We ran r2SCAN on orthorhombic ordered Ge₀.₅Si₀.₅O₂ in No. 65 (+2% (001) biaxial strain) and found that its distance from germanium to the furthest atom in its first coordination sphere is 1.970 Å and its strain along the (001) plane normal is -1.040 %.